{"compound": "Na2UO4", "space_group": "Pbam", "system": "(100) surface, 8.5 Å film", "method": "HISS+SOC", "remark": "doubtful: the k-points may have missed a band edge, or a crossing of bands", "calculated bandgap energy [eV]": 4.27}
{"compound": "SrRuGe₃ (strontium ruthenium germanide)", "space_group": "P6₃/mmc", "system": "(10-10) surface, 10.6 Å thick layer", "method": "HISS", "calculated bandgap energy [eV]": 0.00}
{"compound": "Cu₂RhI₆ (copper rhodium iodide)", "space_group": "R-3", "method": "HSE06+D3(BJ)", "calculated bandgap energy [eV]": 0.00}
{"compound": "Sc₃Rh intermetallic", "space_group": "Pnma", "method": "vdW-DF2", "calculated bandgap energy [eV]": 0.00, "measured": "Sc3Rh (phase not stated): band gap 0 eV (a metal, no gap)"}
{"compound": "MgPt₈ intermetallic", "space_group": "I4/mmm", "system": "(110) surface, 11.7 Å thick layer", "method": "HISS", "calculated bandgap energy [eV]": 0.00}
{"compound": "Al₂O₃ (aluminum oxide)", "space_group": "P6₃/mmc", "system": "(10-10) surface, 7.8 Å thick layer", "method": "sX-LDA", "calculated bandgap energy [eV]": 4.20, "measured": "bulk Al2O3 (phase not stated): band gap 8.8 eV (approximate)"}
{"compound": "Ti₂Ta intermetallic", "space_group": "P6/mmm", "system": "(10-11) surface, 11.3 Å thick layer", "method": "HSE06", "calculated bandgap energy [eV]": 0.00}
{"compound": "Ca₂S₄Si (001) surface", "space_group": "Fddd", "system": "11.2 Å thick layer", "method": "GW (G0W0@PBEsol)", "calculated bandgap energy [eV]": 4.82}
{"compound": "MoBiF₆ (molybdenum bismuth fluoride)", "space_group": "R-3", "system": "(10-10) surface, 4.9 Å thick layer", "method": "HSE06", "calculated bandgap energy [eV]": 3.16}
{"compound": "Ti₂VMo₂ intermetallic", "space_group": "R-3m", "system": "(0001) surface, 4.5 Å thick layer", "method": "HSEsol", "calculated bandgap energy [eV]": 0.00}
{"compound": "LaZnAsN", "space_group": "R3m", "system": "(11-20) surface, 5.9 Å film", "method": "r2SCAN", "calculated bandgap energy [eV]": 0.00}
{"compound": "BaSr₂Ag₆ intermetallic", "space_group": "P6/mmm", "system": "(10-10) surface, 14.2 Å thick layer", "method": "PBEsol", "calculated bandgap energy [eV]": 0.00}
{"compound": "SrCaGe (strontium calcium germanide)", "space_group": "P4/nmm", "method": "HISS", "calculated bandgap energy [eV]": 1.05}
{"compound": "Zr₃NbPd₂ intermetallic", "space_group": "P4/mmm", "system": "(101) surface, 12.7 Å thick layer", "method": "LDA", "calculated bandgap energy [eV]": 0.00}
{"compound": "AsGa₃P₂", "space_group": "C2/m", "method": "HSE06", "calculated bandgap energy [eV]": 1.18}
{"compound": "CuGe₂O₇Sr₂ (100) surface", "space_group": "P-42₁m", "system": "4.1 Å thick layer", "method": "HSE06", "calculated bandgap energy [eV]": 3.53}